Calculations on monoclinic MgHg2Se3 (No. 8) with DFT-r2SCAN yield a density of 6.452 g/cm³, a mean distance to the nearest neighbour of 2.619 Å, a lattice constant a of 7.484 Å, a lattice constant b of 12.96 Å, a lattice constant c of 7.458 Å and a β of the conventional cell of 109.5 °.
With DFT-HSE06, we obtain for triclinic Cd4Si3GeP4As4 (No. 1) a density of 4.678 g/cm³, a mean distance to the nearest neighbour of 2.364 Å, a lattice constant a of 6.782 Å, a lattice constant b of 6.787 Å, a lattice constant c of 8.236 Å and a mean distance from Si to its 4 nearest neighbours of 2.310 Å.
Calculations on monoclinic MgPb7Se7S (No. 8) with DFT-r2SCAN yield a density of 7.612 g/cm³, a mean distance to the nearest neighbour of 2.933 Å, a lattice constant a of 28.09 Å, a lattice constant b of 4.286 Å, a lattice constant c of 7.487 Å and a β of the conventional cell of 94.76 °.
Calculations on orthorhombic Ir2Co4Ni (No. 44) with DFT-r2SCAN yield a density of 13.32 g/cm³, a mean distance to the nearest neighbour of 2.497 Å and a mean distance from Ni to its 12 nearest neighbours of 2.540 Å.
Calculations on monoclinic Ba6RuPtPd8Au8 (No. 3) with DFT-r2SCAN yield a density of 11.42 g/cm³, a mean distance to the nearest neighbour of 2.882 Å, a lattice constant a of 9.762 Å, a lattice constant b of 5.684 Å, a lattice constant c of 9.861 Å and a β of the conventional cell of 109.6 °.
Calculations on orthorhombic Ba2Pt4Cu5Au (No. 65) with DFT-r2SCAN yield a density of 11.82 g/cm³, a mean distance to the nearest neighbour of 2.684 Å, a lattice constant a of 5.423 Å, a lattice constant b of 9.777 Å, a lattice constant c of 8.317 Å and a mean distance from Au to its 8 nearest neighbours of 2.772 Å.
Calculations on orthorhombic H3InNF3 (No. 39) with DFT-r2SCAN yield a density of 3.613 g/cm³, a mean distance to the nearest neighbour of 1.529 Å, a lattice constant a of 5.946 Å, a lattice constant b of 5.928 Å, a lattice constant c of 9.848 Å and a mean distance from In to its 6 nearest neighbours of 2.105 Å.
With DFT-HSE06, we obtain for monoclinic Ca6SeTe5 (No. 12) a density of 4.213 g/cm³, a mean distance to the nearest neighbour of 3.099 Å, a lattice constant a of 7.734 Å, a lattice constant b of 13.39 Å, a lattice constant c of 7.729 Å and a β of the conventional cell of 109.5 °.
Calculations on monoclinic Zr2TiV3N8 (No. 8) with DFT-r2SCAN yield a density of 5.943 g/cm³, a mean distance to the nearest neighbour of 1.976 Å, a lattice constant a of 9.529 Å, a lattice constant b of 2.948 Å, a lattice constant c of 9.850 Å and a β of the conventional cell of 90.17 °.
Calculations on orthorhombic V2Ga3Si (No. 43) with DFT-r2SCAN yield a density of 5.792 g/cm³, a mean distance to the nearest neighbour of 2.537 Å, a lattice constant a of 5.130 Å, a lattice constant b of 17.02 Å, a lattice constant c of 8.911 Å and a mean distance from Ga to its 8 nearest neighbours of 2.703 Å.
Calculations on monoclinic Zr6C3N (No. 5) with DFT-r2SCAN yield a density of 6.404 g/cm³, a mean distance to the nearest neighbour of 2.275 Å, a lattice constant a of 5.722 Å, a lattice constant b of 10.00 Å, a lattice constant c of 5.720 Å and a β of the conventional cell of 108.9 °.
Calculations on cubic CeY3Ag8In4 (No. 221) with DFT-PBEsol yield a density of 8.717 g/cm³, a mean distance to the nearest neighbour of 2.970 Å, a lattice constant a of 6.906 Å, a mean distance from Ce to its 8 nearest neighbours of 3.031 Å and a mean distance from Y to its 8 nearest neighbours of 2.977 Å.
With DFT-r2SCAN, we obtain for monoclinic Ge3C5 (No. 8) a density of 5.578 g/cm³, a mean distance to the nearest neighbour of 1.777 Å, a lattice constant a of 11.34 Å, a lattice constant b of 3.077 Å, a lattice constant c of 5.320 Å and a β of the conventional cell of 117.0 °.
With DFT-HSE06, we obtain for BaSr3N2FBr (P2/m) a density of 4.782 g/cm³, a mean distance to the nearest neighbour of 2.735 Å, a lattice constant a of 6.779 Å, a lattice constant b of 3.908 Å, a lattice constant c of 14.00 Å and a β of the conventional cell of 99.35 °.
With DFT-HSE06, we obtain for tetragonal Ba2SiGeN4 (No. 82) a density of 5.989 g/cm³, a mean distance to the nearest neighbour of 2.023 Å, a mean distance from Si to its 4 nearest neighbours of 1.756 Å and a mean distance from Ge to its 4 nearest neighbours of 1.864 Å.
With DFT-r2SCAN, we obtain for SnSi2Ge6C (Cm) a density of 4.974 g/cm³, a mean distance to the nearest neighbour of 2.271 Å, a lattice constant a of 20.24 Å, a lattice constant b of 3.874 Å, a lattice constant c of 5.503 Å and a β of the conventional cell of 105.5 °.
With DFT-r2SCAN, we obtain for tetragonal Mg8HfZr3Pb4 (No. 139) a density of 6.980 g/cm³, a mean distance to the nearest neighbour of 3.110 Å, a lattice constant a of 8.809 Å, a lattice constant c of 9.046 Å, a mean distance from Hf to its 12 nearest neighbours of 3.138 Å and a mean distance from Zr to its 12 nearest neighbours of 3.144 Å.
Calculations on monoclinic ScInGaAlAs4 (No. 6) with DFT-r2SCAN yield a density of 4.511 g/cm³, a mean distance to the nearest neighbour of 2.512 Å, a lattice constant a of 7.290 Å, a lattice constant b of 4.137 Å, a lattice constant c of 7.294 Å and a β of the conventional cell of 111.5 °.
Calculations on hexagonal Sc3RuCoAl4 (No. 174) with DFT-r2SCAN yield a density of 4.414 g/cm³, a mean distance to the nearest neighbour of 2.597 Å, a lattice constant a of 7.398 Å, a lattice constant c of 3.197 Å and a mean distance from Al to its 4 nearest neighbours of 2.676 Å.
With DFT-PBEsol, we obtain for monoclinic CaSn2BiSb (No. 11) a density of 7.287 g/cm³, a mean distance to the nearest neighbour of 3.231 Å, a mean distance from Bi to its 12 nearest neighbours of 3.494 Å and a mean distance from Sb to its 12 nearest neighbours of 3.437 Å.
Calculations on tetragonal Fe2Rh8Zn2SnPb3 (No. 139) with DFT-PBEsol yield a density of 12.28 g/cm³, a mean distance to the nearest neighbour of 2.703 Å, a lattice constant a of 5.942 Å, a lattice constant c of 13.83 Å, a mean distance from Pb to its 12 nearest neighbours of 2.810 Å and a mean distance from Sn to its 12 nearest neighbours of 2.786 Å.
Calculations on monoclinic V2Pd2AgAu (No. 5) with DFT-PBEsol (remark: doubtful) yield a density of 11.73 g/cm³, a mean distance to the nearest neighbour of 2.697 Å, a mean distance from Au to its 12 nearest neighbours of 2.748 Å and a mean distance from Ag to its 12 nearest neighbours of 2.750 Å.
With DFT-PBEsol, we obtain for tetragonal Ni4MnFe3 (No. 139) a density of 8.828 g/cm³, a mean distance to the nearest neighbour of 2.465 Å, a lattice constant a of 4.929 Å, a lattice constant c of 7.080 Å, a mean distance from Fe to its 12 nearest neighbours of 2.478 Å and a mean distance from Mn to its 12 nearest neighbours of 2.478 Å.
Calculations on orthorhombic InAlTe3 (No. 36) with r²SCAN+D3(BJ) yield a density of 5.373 g/cm³, a mean distance to the nearest neighbour of 2.673 Å, a lattice constant a of 4.228 Å, a lattice constant b of 22.01 Å, a lattice constant c of 6.971 Å and a mean distance from Te to its nearest neighbour of 2.629 Å.
Calculations on TiSn2S2Te3Se (Cm) with r²SCAN+D3(BJ) yield a density of 5.501 g/cm³, a mean distance to the nearest neighbour of 2.635 Å, a lattice constant a of 14.53 Å, a lattice constant b of 3.743 Å, a lattice constant c of 9.319 Å and a β of the conventional cell of 104.9 °.
With DFT-HSE06, we obtain for tetragonal ordered Ba0.5Sr0.5Po (No. 123) a density of 6.157 g/cm³, a mean distance to the nearest neighbour of 3.513 Å, a mean distance from Ba to its 6 nearest neighbours of 3.513 Å and a mean distance from Sr to its 6 nearest neighbours of 3.513 Å.
Calculations on OsRu8As6 (R-3) with DFT-r2SCAN yield a density of 10.49 g/cm³, a mean distance to the nearest neighbour of 2.421 Å, a lattice constant a of 6.866 Å, a lattice constant c of 16.85 Å, a mean distance from Ru to its 4 nearest neighbours of 2.450 Å and a mean distance from Os to its 4 nearest neighbours of 2.613 Å.
With DFT-r2SCAN, we obtain for monoclinic Ga6AlBP4Sb4 (No. 8) a density of 4.790 g/cm³, a mean distance to the nearest neighbour of 2.346 Å, a lattice constant a of 26.43 Å, a lattice constant b of 4.013 Å, a lattice constant c of 7.006 Å and a β of the conventional cell of 95.30 °.
With DFT-r2SCAN, we obtain for hexagonal Nb4BC7 (No. 187) a density of 7.107 g/cm³, a mean distance to the nearest neighbour of 1.842 Å, a lattice constant a of 2.757 Å, a lattice constant c of 16.55 Å, a mean distance from B to its 3 nearest neighbours of 1.592 Å and a mean distance from C to its 3 nearest neighbours of 1.635 Å.
Calculations on monoclinic Sr2Ni6Sn (No. 12) with DFT-r2SCAN yield a density of 7.107 g/cm³, a mean distance to the nearest neighbour of 2.521 Å, a lattice constant a of 9.560 Å, a lattice constant b of 5.561 Å, a lattice constant c of 5.873 Å and a β of the conventional cell of 104.7 °.
Calculations on monoclinic Ta4MoRuC2N4 (No. 8) with DFT-r2SCAN yield a density of 12.00 g/cm³, a mean distance to the nearest neighbour of 2.045 Å, a lattice constant a of 10.23 Å, a lattice constant b of 5.813 Å, a lattice constant c of 5.380 Å and a β of the conventional cell of 120.0 °.
Calculations on tetragonal Ti2CrSi2 (No. 127) with DFT-PBEsol yield a density of 4.914 g/cm³, a mean distance to the nearest neighbour of 2.422 Å, a lattice constant a of 6.264 Å, a lattice constant c of 3.512 Å and a mean distance from Ti to its 15 nearest neighbours of 2.877 Å.